At the r2SCAN+rVV10 level, zinc telluride (ZnTe) (No. 186) shows an avg. on-site spring constant k of Zn of 90 N/m and an avg. on-site spring constant k of Te of 125 N/m. According to r2SCAN meta-GGA, NaErGeO4 (No. 62) (absolute temperature 600 K) has a percentage ratio of third-order to harmonic forces under classical thermal sampling of 22, a percentage contribution of four-phonon processes to the scattering of heat-carrying phonons of 10 and a percentage contribution of tunneling to thermal conductivity of 17.